fcc aluminum(110) on top of monoclinic yttrium niobate (010), coincidence cell 2 by r²SCAN+rVV10 (remark: this method failed a lab check: work of separation) -> work of separation 0.710 J/m²
cubic Nb3Pt(110) on top of β-KBiS2(10-14) by r²SCAN+rVV10 (remark: this method failed a lab check: work of separation) -> work of separation 2.88 J/m²